tin monoxide in #29 by r2SCAN+rVV10 → rigidity modulus 17 GPa, Young's modulus of elasticity 40 GPa
HoMgSn in #139, (0 0 1) slab by r²SCAN → WF 3.2 eV
LiNaTe in #62 by HSE06, with r2SCAN's spin-orbit correction → theoretical band gap energy Eg of the photodiode material 3.24 eV
layered lithium cobalt oxide in #166 by the Bethe-Salpeter equation (on r2SCAN's bands) → Bethe-Salpeter binding energy Eb of the first singlet exciton 1.429 eV, energy of the lowest singlet exciton relative to the lowest triplet 672.0 meV, polarization-maximized oscillator strength of the lowest bright excitonic transition 0.8 per nm³, first bright exciton's total oscillator strength 0.27 per nm³, splitting between the lowest singlet and the first non-dark singlet 904 meV, first bright exciton energy above S1 904 meV